Crystal & Space group & Theory & Drude plasma frequency [eV] & rms Fermi velocity [×10⁶ m/s] & Density of states at the Fermi level for both spins [per eV per atom] & EPC constant λ & Electron–phonon transport coupling constant λ$_{tr}$ & Median phonon energy weighted by α_tr²F(ω)/ω [meV] \\
\hline
ScRh$_2$Al & Fm$\bar{3}$m & DFT-r2SCAN & 2.8 & 0.63 & 0.11 & 0.05 & 0.05 & 22 \\